threefold-coordinated Si atom with one dangling bond and three Si neighbours, near the interface between SiO$_{2}$ and Si(001) (model no. 3), 0.8 Å into the Si from interface 2, total charge +1, reaction: Si-H + H in a bond of the channel → bare Si + H2; r2SCAN (remark: one path at one site in one model; the H2 is bound to the site; the reactants have a lower arrangement; the same calculation in HSE06 missed its lab check); ΔE$_{IS}$ relative to a lone neutral dangling bond, H$_{2}$ gas and a hole at E$_{v}$ of Si: -0.08 eV